First-principles data

Compound, Symmetry, Case, Functional, Remark, Result
a-InGaZnO (In:Ga:Zn = 3:1:1), -, "O atom (bonded to 4 In and 1 Ga; to 3 In and 1 Ga without the defect; 3.34 Å from the defect) at interstitial H (charge -1; as a hydroxyl; nearest metals Ga at 2.5 Å, In at 2.7 Å, In at 3.0 Å, In at 3.0 Å and In at 3.3 Å)", HSE06 on r²SCAN geometries, "such values missed their lab check; a learned potential made the glass; it may ionize in a larger cell; metals trap two of the electrons, and in HSE06 such forms are almost never as stable as charge +1; includes a lasting rearrangement of the glass; the sign means little, as η is near 1", ¹⁷O C_Q 1.77 MHz
abstraction TaI₅(g) + SiCl₃(g) → TaI₄(g) + SiCl₃I(g), -, -, collision theory for hard spheres 5 Å across, "not checked against measurements; no saddle was found, and the real rate may be far lower", upper bound on log10(k_∞/cm³ molecule⁻¹ s⁻¹) at 100 °C -9.7; upper bound on log10(k_∞/cm³ molecule⁻¹ s⁻¹) at 200 °C -9.6; upper bound on log10(k_∞/cm³ molecule⁻¹ s⁻¹) at 300 °C -9.6; upper bound on log10(k_∞/cm³ molecule⁻¹ s⁻¹) at 400 °C -9.6
gas-phase reaction NH3 + SiH(OSiH3)3 → H2 + Si(NH2)(OSiH3)3, -, second reactant: a molecular model of a hydride; surface modeled: silica, ωB97M-V//ωB97X-D3(BJ), not checked against measurements, "ΔH_r(T = 298 K) -64.2 kJ/mol; Δ_rG(100 °C, 1 bar) -58.5 kJ/mol; Δ_rG(200 °C, 1 bar) -57.4 kJ/mol; Δ_rG(300 °C, 1 bar) -56.7 kJ/mol; Δ_rG(400 °C, 1 bar) -56.2 kJ/mol"
gas-phase reaction BCl2(OtBu) → BCl2(OH) + Me2C=CH2, -, -, ωB97M-V//PBE0-D3(BJ), not checked against measurements, "298 K reaction enthalpy 61.4 kJ/mol; Δ_rG (298 K, 1 bar) 7 kJ/mol; Δ_rG (500 K, 1 bar) -31 kJ/mol; Δ_rG (700 K, 1 bar) -69 kJ/mol"
gas-phase reaction Cd(NEt2)2 → Cd(NHEt)(NEt2) + C2H4, -, -, ωB97M(2)//PBE0-D3(BJ), not checked against measurements, 298 K reaction enthalpy 85.8 kJ/mol
"tris(N,N'-diisopropylformamidinato)yttrium adsorbed on bare Cu(111)", -, molecularly adsorbed at 0.67 per nm², r²SCAN+rVV10, -, surface deformation energy 0.00 eV; adsorbate contribution to the deformation energy 0.51 eV; interaction energy of adsorbate and substrate frozen in their adsorbed geometries -2.17 eV; adsorption energy contribution from nonlocal vdW correlation -1.40 eV
adsorbed titanium cluster of 6 atoms on clean ZrN(100), -, "most favorable adsorption geometry found, cluster unreacted with the surface", RPBE, the same calculation in r2SCAN+rVV10 missed its lab check; its magnetic state differs between methods, "average adatom–adatom binding energy per atom of the cluster, isolated-adatom reference (positive = attractive) 1.10 eV; E_detach (one atom to an isolated adatom) 1.50 eV; energy per metal atom referenced to the bulk phase of the metal 0.85 eV; E_b/n relative to isolated gas-phase atoms (positive = bound) 3.97 eV; E_frag (4 + 2 atoms, fragments adsorbed) 1.54 eV; E_frag (3 + 3 atoms, fragments adsorbed) 2.39 eV"
β-Si3N4(0001) with 6.0 NH2 and 6.0 NH per nm², -, "Hf atom (in C4H12HfN2; bonded to 2 N, and to 3 N of the surface) of the adsorbed product of the step N-H* + N-Hf(NMe2)3* → (N)2Hf(NMe2)2* + HNMe2 (earlier: Hf(NMe2)4 binds at N-H and loses NMe2 as HNMe2), coverage 0.67 per nm²", HSE06 ΔSCF on r²SCAN+rVV10 geometries, "its lab check passed, but had no case like this; its calibration, in a metal, may not carry over; the product may have lower forms; less sure for a transition metal in a compound", "Hf 4f7/2 BE (vs. E_vac of the adsorbate-free surface, one-point calibration to experiment) 19.22 eV"
amorphous oxide of Ga and Zn in the atomic ratio 1:2, -, "Zn atom (neighbours O at 1.93, 1.95 and 1.96 Å; H at 1.68 Å; nearest metal Zn at 2.89 Å; 1.68 Å from the defect) at interstitial H (charge 0; as H on metal; nearest metals Zn at 1.7 Å, Zn at 1.9 Å, Ga at 2.9 Å, Zn at 3.6 Å and Ga at 3.7 Å)", DFT (r2SCAN), a learned potential made the glass; the structure isn't a minimum in HSE06; the isotropic part lacks core polarization; this form is never the stable one in HSE06, ⁶⁷Zn isotropic hf coupling -53.1 MHz; principal ⁶⁷Zn HFCC (smallest in magnitude) -36.7 MHz; intermediate-magnitude principal value of the ⁶⁷Zn hyperfine tensor -48.7 MHz; principal value of A(⁶⁷Zn) with the largest magnitude -74.0 MHz
Au₂Y₃, P4/mbm, after r2SCAN structural relaxation, PBEsol + Boltzmann transport with a constant mean free path, the same calculation in r2SCAN missed its lab check, "ordinary low-field Hall coefficient R_H for B ∥ a at 295 K (negative for electrons) -4.01 ×10⁻¹⁰ m³/C; ordinary Hall coefficient R_0 in the low-field limit (T = 295 K, H ∥ c, negative for electrons) 14.6 ×10⁻¹⁰ m³/C; orientation-averaged normal Hall coefficient at 295 K (low field, negative for n-type conduction) 2.20 ×10⁻¹⁰ m³/C"
a free-standing (001) film of 6 cation layers cut from antipolar orthorhombic (Pbca) HfO2, -, "indexed on a 10.0 × 5.2 × 5.0 Å cell, in-plane lattice relaxed, with areas as cut, bare", one-shot HSE06 on r²SCAN+rVV10 orbitals and geometries, not checked against measurements; the k-mesh can miss a band edge, mean ionization potential (IP) of the top and bottom surfaces 7.88 eV; mean of the top- and bottom-surface EAs 2.66 eV; theoretical bandgap energy (counting any surface states) 5.22 eV
the gas-phase reaction IrF3 → IrF2 + F, -, -, CCSD(T)//PBE0-D3(BJ), not checked against measurements; the program warned about an electronic state, bond dissociation enthalpy (BDE) at 298 K 291.5 kJ/mol
"InGaZnO₄ (amorphous, low density, 4.75 g/cm³)", -, "O atom (neighbours Ga at 1.82 Å (which has 4 O), Zn at 1.94 Å (4 O), In at 2.04 Å (4 O)), undefected host, quenched structure no. 2, broadening width 1 eV, energies corrected to reproduce the experimental peak in ZnO", r²SCAN with half a core hole, such values missed their lab check; a learned potential made the glass, oxygen K-edge XAS onset (0.25 Mb cross-section threshold) 531.65 eV; center of mass of the O K-edge XAS spectrum between 528 and 548 eV 539.03 eV; position of the 1st of 2 absorption peaks at the O K edge 537.5 eV; O K-edge absorption peak energy (2nd of 2 peaks) 542.1 eV
"Gd-substituted Al₀.₇₅Sc₀.₂₅N in the zinc blende structure, with a Gd cation site fraction of 4.17%", -, "relaxed lattice parameters and positions (zero stress), one Al₃₄Sc₁₂Gd₂N₄₈ SQS, no configurational averaging", DFT (PBEsol), not checked against measurements, total energy relative to the wurtzite structure 105.7 meV per formula unit
monolayer SnSe in the SnS structure, -, "zigzag strain: +2%, armchair axis: fixed, ions relaxed, initial structure: polar", DFT (LDA), not checked against measurements; the polar form is unstable; another form is lower than the polar one, lattice period along the armchair axis 4.197 Å; zigzag lattice constant 4.282 Å; separation of the two outermost atomic planes 2.69 Å; off-center displacement of the metal ions along the armchair axis 0.067 Å; in-plane polarization P_2D 65 pC/m; effective charge from the dipole moment per metal atom divided by its polar displacement 5.4 e
an adlayer of Al(CH3) on Ru(10-15), -, 1.35 nm² cell, rev-vdW-DF2, -, "work function at a coverage of 0.7 per nm² 4.88 eV; adsorbate Bader charge, averaged over the adlayer, at 0.7 adsorbates/nm² 1.04 e; work function at a coverage of 3.0 per nm² 4.92 eV; adsorbate Bader charge, averaged over the adlayer, at 3.0 adsorbates/nm² 1.04 e; work function at a coverage of 4.4 per nm² 4.81 eV; adsorbate Bader charge, averaged over the adlayer, at 4.4 adsorbates/nm² 1.01 e"